First-principles data

Within r²SCAN+SOC, the (110) TaWN2 surface (No. 36) (8.1 Å thin film) is found to have a work function of 3.84 eV.